Formula; Space group; System; Theory; Result
orthorhombic dicobalt carbide; #58; -; r2SCAN meta-GGA; magnetic moment 0.00 μB per atom
monoclinic Sc₃TeSe; #11; start: r²SCAN; G0W0 from r2SCAN; "hot-electron lifetime at 2 eV (G0W0) 3.6 fs; G0W0 electron inelastic scattering length at 2 eV 0.7 nm; G0W0 electron inelastic scattering length at 5 eV 0.3 nm"
tetragonal Sc₂Pt₂SnTe (scandium platinum tin telluride); #122; -; r2SCAN with the gap of HSE06, with independent particles; "k (film, λ = 365 nm) 2.33; film n at 365 nm 3.15"
Y2AgInTe4; R3m; -; r2SCAN+rVV10; calculated bandgap 0.51 eV
cubic LiInSi (lithium indium silicide); #216; -; r2SCAN with the gap of HSE06, with independent particles; "k (film, λ = 365 nm) 2.96; film n at 365 nm 4.48"
rhombohedral AlZnSbTe; #160; temperature: 300; HSE06 hybrid DFT; "κL along c at 300 K (HSE06, phonon BTE) 14.34 W m⁻¹ K⁻¹; increase in lattice thermal conductivity on isotopic purification at 300 K (HSE06) 3.9 %"
orthorhombic PtHfO₄ (platinum hafnium oxide); #31; -; r2SCAN meta-GGA; bulk elastic modulus 224 GPa
LaNiO2; P4/mmm; -; r2SCAN+U; "largest site-resolved magnetic moment 1.07 Bohr magnetons; saturation magnetization 0.00 T; abs((N_↑ − N_↓)/(N_↑ + N_↓)) at EF 0.00 %; energy advantage of parallel spin alignment over the best alternative arrangement -50 meV per magnetic atom"
trigonal NiMo₃Si₆P₁₂; #157; temperature: 300; Boltzmann equation in PET-MAD, on a structure that the potential relaxed and DFT didn't; "ratio of coherences' conductivity κC to total lattice thermal conductivity at 300 K (Boltzmann equation, machine-learned force field) 6.88 %; MLIP-BTE ratio of four-phonon to total scattering for heat-conducting modes at T = 300 K 6.3 %; phonon MFP at 50% of cumulative κL at 300 K from the Boltzmann transport equation with an MLIP 29.3 nm; MLIP lattice thermal conductivity in the a direction at 300 K from the phonon BTE 7.03 W m⁻¹ K⁻¹; lattice thermal conductivity along the b axis at 300 K from the Boltzmann transport equation with a machine-learning potential 7.03 W m⁻¹ K⁻¹; lattice thermal conductivity κL in the c direction at 300 K from the phonon BTE with a machine learning interatomic potential 1.23 W m⁻¹ K⁻¹"
trigonal Sr₃Ga₂Ge₄ (strontium gallium germanide); #157; -; r2SCAN meta-GGA; E_f -0.59 eV atom⁻¹
monoclinic Lu₅Pb₃Ge (lutetium lead germanide); #12; (0 1 0) surface; r2SCAN meta-GGA; vacuum work function 4.75 eV
triclinic Zr₃SnO₈ (zirconium tin oxide); #1; -; a calculation of effective masses (r2SCAN on HSE06's structure, without spin-orbit coupling); vertical energy spacing from the valence band edge to the next band below 0.30 eV